We ran PBEsol ΔSCF on r²SCAN+rVV10 geometries on a surface F atom (bonded to Al, and to Al of the adsorbate; 0.4 Å above the adsorbate-free surface's top heavy atom) beside intact adsorbed AlEt3 on amorphous Al2O3 bearing 7.2 fluorine atoms per square nanometer (areal coverage of 0.90 per square nanometer) (remark: its lab check passed, but had no case like this; one small patch, and a learned potential made the glass; the surface is metastable, as it has a lower form; partly dissociated, with a bond stretched by over 18%; a bond of the surface opens) and found that its fluorine 1s ionisation energy referred to the adsorbate-free surface's vacuum level after calibration against a single measured line is 693.54 eV.
When an F atom (bonded to Ta of the surface; one of 2 alike) of reacted CF4 (split into CF2 (on Ta) and 2 × F (on Ta)) on clean c-TaN(100) with a distorted structure (areal coverage of 0.65 per square nanometer) is calculated with PBEsol ΔSCF on r²SCAN+rVV10 geometries (remark: its lab check passed, but had no case like this; the thin slab distorts; the surface is metastable, as it has a lower form; the slab is probably too thin, so it may be 0.4 eV off; other products may be lower), the F 1s BE (vs. EF, one-point calibration to experiment) is 684.27 eV.
We ran r²SCAN ΔSCF on r²SCAN+rVV10 geometries on an F atom (bonded to Si of the surface; one of 2 alike) of reacted F2 (split into 2 × F (on Si)) on Si(100)-2×1 surface saturated with H–Si–Si–NH2 dimers, all oriented the same way within a row (areal coverage of 0.85 per square nanometer) (remark: other products may be lower) and found that its fluorine 1s ionisation energy referred to the adsorbate-free surface's vacuum level after calibration against a single measured line is 689.92 eV.
When a surface F atom (bonded to Hf; 0.5 Å below the adsorbate-free surface's top heavy atom) beside intact adsorbed HCOOH on fluorinated monoclinic HfO2(-111) surface (18.3 F/nm²) (areal coverage of 0.76 per square nanometer) is calculated with PBEsol ΔSCF on r²SCAN+rVV10 geometries (remark: its lab check passed, but had no case like this; the surface is metastable, as it has a lower form; a bond of the surface opens), the fluorine 1s ionisation energy referred to the adsorbate-free surface's vacuum level after calibration against a single measured line is 691.06 eV.
When an added F atom (bonded to 4 Ti at 2.23 to 2.31 Å; in the electrode's outer plane) at F on N's site (in the electrode's outer plane) in a stack of amorphous HfO2 between TiN(001) electrodes with 5.2 more O per nm² is calculated with PBEsol ΔSCF on r²SCAN geometries (remark: atoms' shifts narrowly missed their lab check; one small model of the interface; the stack has a lower, rebuilt form; includes a wider rearrangement of the stack; atoms move off their sites; the oxide's binding energies are probably too high), the F 1s BE (vs. EF, calibrated to one measured line) is 685.26 eV.
We ran PBEsol ΔSCF on r²SCAN+rVV10 geometries on an F atom (bonded to 3 Ru of the surface) of reacted SF4 (split into F3S (on Ru) and F (on Ru)) on bare Ru(0001) surface (areal coverage of 0.99 per square nanometer) (remark: its lab check passed, but had no case like this; other products may be lower) and found that its F 1s BE (vs. EF, one-point calibration to experiment) is 683.25 eV.
We ran RPBE ΔSCF on r²SCAN+rVV10 geometries on an F atom (bonded to 3 Mo of the surface; one of 2 alike) of reacted F2 (split into 2 × F (on Mo)) on bare Mo(110) surface (areal coverage of 0.89 per square nanometer) (remark: its lab check passed, but had no case like this; other products may be lower) and found that its F 1s BE (vs. EF, one-point calibration to experiment) is 684.60 eV.
We ran r²SCAN ΔSCF on r²SCAN+rVV10 geometries on an F atom (bonded to Al of the surface; accepting 2 H bonds from N) of reacted HF (split into F (on Al) and H (on N)) on NH2-terminated AlN(0001) with NH3 replacing NH2 on one in four of the top Al atoms (areal coverage of 1.00 per square nanometer) (remark: its lab check passed, but had no case like this; the slab has an unscreened polarization field; the slab's own field lowers the top's lines by roughly 0.55 eV against the substrate's; other products may be lower) and found that its fluorine 1s ionisation energy referred to the adsorbate-free surface's vacuum level after calibration against a single measured line is 688.94 eV.
We ran PBEsol ΔSCF on r²SCAN+rVV10 geometries on an F atom (in F2Hf; bonded to Hf; one of 2 alike) of reacted HfF4 (split into F2Hf (on O) and 2 × F (on Si)) on dried a-SiO2 with strained, exposed Si atoms and 1.4 free OH groups per nm² (areal coverage of 0.69 per square nanometer) (remark: its lab check passed, but had no case like this; one small patch, and a learned potential made the glass; the surface is metastable, as it has a lower form; other products may be lower) and found that its fluorine 1s ionisation energy referred to the adsorbate-free surface's vacuum level after calibration against a single measured line is 690.92 eV.
When an F atom (bonded to Al and Ru of the surface) of reacted MoF6 (split into F5Mo (on Al and Ru) and F (on Al and Ru)) on bare RuAl(110) surface (areal coverage of 1.00 per square nanometer) is calculated with PBEsol ΔSCF on r²SCAN+rVV10 geometries (remark: its lab check passed, but had no case like this; other products may be lower), the F 1s BE (vs. EF, one-point calibration to experiment) is 684.28 eV.
We ran r²SCAN ΔSCF on r²SCAN+rVV10 geometries on an F atom (bonded to Al of the surface) of reacted SF4 (split into S (on Al and Ni), 2 × F (on Al and Ni) and 2 × F (on Al)) on bare NiAl(110) surface (areal coverage of 1.08 per square nanometer) (remark: its lab check passed, but had no case like this; other products may be lower) and found that its F 1s BE (vs. EF, one-point calibration to experiment) is 684.06 eV.
When an F atom (bonded to Ir of the surface) of reacted CF (split into CO (with O from the slab, on Ir) and F (on Ir)) on Ir(111) with one fcc-bound O atom per four top-layer Ir atoms (2×2 periodicity) (areal coverage of 0.98 per square nanometer) is calculated with PBEsol ΔSCF on r²SCAN+rVV10 geometries (remark: its lab check passed, but had no case like this; other products may be lower), the F 1s BE (vs. EF, one-point calibration to experiment) is 681.97 eV.
We ran PBEsol ΔSCF on r²SCAN+rVV10 geometries on an F atom (bonded to Ti; one of 2 alike) of intact adsorbed TiF4 on β-Si3N4(0001) surface with 6.0 NH2 and 6.0 NH groups per nm² (areal coverage of 0.67 per square nanometer) (remark: its lab check passed, but had no case like this) and found that its fluorine 1s ionisation energy referred to the adsorbate-free surface's vacuum level after calibration against a single measured line is 688.73 eV.
We ran RPBE ΔSCF on r²SCAN+rVV10 geometries on an F atom (in CF2; bonded to C; one of 2 alike) of reacted CF3 (split into CF2 (on Co and Si) and F (on Si)) on (111)-oriented CoSi2 with a bare surface ending in the atomic planes Si, Co, Si (areal coverage of 0.91 per square nanometer) (remark: its lab check passed, but had no case like this; other products may be lower) and found that its F 1s BE (vs. EF, one-point calibration to experiment) is 685.60 eV.
When an F atom (bonded to B; accepting an H bond from O; one of 3 alike) of intact adsorbed BF3 on O-terminated TiN(111) (1 ML of O on the sites of the next N layer, with H on one third of the O atoms) (areal coverage of 1.08 per square nanometer) is calculated with r²SCAN ΔSCF on r²SCAN+rVV10 geometries (remark: its lab check passed, but had no case like this; an idealized termination), the F 1s BE (vs. EF, one-point calibration to experiment) is 686.23 eV.
When an F atom (bonded to 3 Cu of the surface) of reacted GeF4 (split into F3Ge (on Cu) and F (on Cu)) on bare Cu(111) surface (areal coverage of 1.14 per square nanometer) is calculated with PBEsol ΔSCF on r²SCAN+rVV10 geometries (remark: its lab check passed, but had no case like this; other products may be lower), the F 1s BE (vs. EF, one-point calibration to experiment) is 683.16 eV.